We ran HSE on MnNi3S4 (space group P-43m) (-2.25% biaxial strain in the (110) plane, other dimensions held) and found that its calculated bandgap energy is 0.00 eV. We ran HSE on monoclinic sodium yttrium silver selenide NaY2AgSe4 (space group P2/m) (-1% uniaxial strain along [010]) and found that its calculated bandgap energy is 2.46 eV. When orthorhombic Ca2Zn4B4ON (space group Cmmm) is calculated with LDA, the calculated bandgap energy is 0.00 eV. We ran GGA-PBEsol on rhombohedral CdGaSbS (space group R3m) (-2.4% biaxial strain in the (11-20) plane) (remark: doubtful: the gap is so narrow that the bands may be crossed or inverted) and found that its calculated bandgap energy is 0.04 eV. We ran AM05 on rhombohedral niobium gallium carbide Nb2GaC (space group R3m) and found that its calculated bandgap energy is 0.00 eV. When monoclinic mercury cadmium sulfide HgCdS2 (space group Cm) is calculated with r²SCAN, the calculated bandgap energy is 0.61 eV. When triclinic In2SnTe4S (space group P1) is calculated with HSE, the calculated bandgap energy is 0.97 eV. We ran HSE on tetragonal Sc2MoAl5 intermetallic (space group I4mm) and found that its calculated bandgap energy is 0.00 eV. We ran LDA on VAl (space group Cmcm) and found that its calculated bandgap energy is 0.00 eV. When cubic zirconium ruthenium iron germanide ZrRuFeGe (space group F-43m) is calculated with HLE17 (remark: doubtful: the gap is so narrow that the bands may be crossed or inverted), the calculated bandgap energy is 0.06 eV. We ran HISS on tetragonal Ca2Cu intermetallic (space group I4/mmm) and found that its calculated bandgap energy is 0.00 eV. When MgHg3ZnTe5 (space group R3m) is calculated with HISS, the calculated bandgap energy is 0.86 eV. We ran GGA-PBEsol on orthorhombic TaMoRhPt intermetallic (space group Pmmm) and found that its calculated bandgap energy is 0.00 eV. When orthorhombic AlSc2In intermetallic (space group Pmmm) is calculated with HSE, the calculated bandgap energy is 0.00 eV. We ran GGA-PBEsol on triclinic ZnAl2SeTe3 (space group P1) (-1.5% uniaxial strain along [001]) and found that its calculated bandgap energy is 1.56 eV. We ran r²SCAN on monoclinic magnesium lead bromide MgPbBr4 (space group P2/m) and found that its calculated bandgap energy is 3.33 eV. We ran GW (G0W0@r2SCAN) on monoclinic Ca4Cd2SbAsBi2 (space group Cm) (on the lattice of Ca4Zn2SbAsBi2) and found that its calculated bandgap energy is 1.03 eV. We ran DD-RSH-CAM on Cd3ZnTe4 (space group R3m) and found that its calculated bandgap energy is 1.86 eV. When tetragonal potassium barium platinum oxide K2BaPtO4 (space group I-4m2) is calculated with HSE03 (remark: doubtful), the calculated bandgap energy is 0.21 eV. When Pt2RhZn (space group Pmm2) is calculated with HSE12, the calculated bandgap energy is 0.00 eV. When monoclinic TeSe2 (space group C2/m) (-1% uniaxial strain along [001]) is calculated with r2SCANh, the calculated bandgap energy is 0.82 eV. When delafossite CuInO2 is calculated with r²SCAN, the calculated bandgap energy is 0.68 eV. When trigonal Ga2AlPSb2 (space group P3m1) (-0.75% uniaxial strain along [1-100]) is calculated with r²SCAN, the calculated bandgap energy is 0.00 eV. When orthorhombic TaGa2Co intermetallic (space group F222) is calculated with LDA (VWN), the calculated bandgap energy is 0.00 eV.